Calculated properties

At the r2SCAN+rVV10 level, Cmc21 Si2N2O(110) on Fm-3m TaC(100) (remark: this method missed its lab check) shows a total (electronic + ionic) out-of-plane dielectric constant of the film of 5.94.

According to r2SCAN+rVV10, monoclinic ScAl3N4 (010) on monolayer MoSe2 (remark: this method missed its lab check) has a total (electronic + ionic) out-of-plane dielectric constant of the film of 9.16.

According to r2SCAN+rVV10, tetragonal LaOCl (001) on cubic Au (100) (remark: this method missed its lab check) has a total (electronic + ionic) out-of-plane dielectric constant of the film of 10.5.

According to r2SCAN+rVV10, rhombohedral LaAlO3 (11-20) (distorted by relaxation) on cubic TiN (100) (remark: this method missed its lab check) has a total (electronic + ionic) out-of-plane dielectric constant of the film of 25.6.

At the r2SCAN+rVV10 level, orthorhombic ZrO2 (110) on cubic CoSi2 (110) (remark: this method missed its lab check) shows a total (electronic + ionic) out-of-plane dielectric constant of the film of 24.4.

At the r2SCAN+rVV10 level, monoclinic Al2O3 (100) on orthorhombic SrRuO3 (010) (remark: this method missed its lab check) shows a total (electronic + ionic) out-of-plane dielectric constant of the film of 8.10.

According to r2SCAN+rVV10, orthorhombic YAlO3 (001) on tetragonal IrO2 (100) (remark: this method missed its lab check) has a total (electronic + ionic) out-of-plane dielectric constant of the film of 17.2.

At the r2SCAN+rVV10 level, monoclinic ScAl3N4 (010) on cubic Al (111) (remark: this method missed its lab check) shows a total (electronic + ionic) out-of-plane dielectric constant of the film of 9.18.

According to r2SCAN+rVV10, Cm ScAl3N4(010) on P4/mmm TiAl(101) (remark: this method missed its lab check) has a total (electronic + ionic) out-of-plane dielectric constant of the film of 9.18.

At the r2SCAN+rVV10 level, P-3m1 Mg(OH)2(0001) on Fm-3m Ir(111) (remark: carriers leaked into the film; this method missed its lab check) shows a total (electronic + ionic) out-of-plane dielectric constant of the film of 4.22.

At the r2SCAN+rVV10 level, tetragonal LaOF (100) on monolayer WSe2 (remark: this method missed its lab check) shows a total (electronic + ionic) out-of-plane dielectric constant of the film of 15.0.

According to r2SCAN+rVV10, orthorhombic LaScO3 (111) on tetragonal Mo2N (101), which rearranged (remark: this method missed its lab check) has a total (electronic + ionic) out-of-plane dielectric constant of the film of 29.6.

At the r2SCAN+rVV10 level, orthorhombic YScO3 (001) on cubic NiAl (110) (remark: this method missed its lab check) shows a total (electronic + ionic) out-of-plane dielectric constant of the film of 23.9.

At the r2SCAN+rVV10 level, Pm-3m BaZrO3(110) on Fm-3m NiSi2(110) (remark: it rests on a soft mode; this method missed its lab check) shows a total (electronic + ionic) out-of-plane dielectric constant of the film of 48.6.

At the r2SCAN+rVV10 level, P3221 SiO2(10-10) on Im-3m Mo(110) (remark: this method missed its lab check) shows a total (electronic + ionic) out-of-plane dielectric constant of the film of 4.59.

According to r2SCAN+rVV10, monoclinic La2SiO5 (010) on cubic Pd (111) (remark: this method missed its lab check) has a total (electronic + ionic) out-of-plane dielectric constant of the film of 14.7.